PET-OMat-S (machine-learned potential) gives K4NiPdTe4 [C2/m] a bulk modulus of 23 GPa.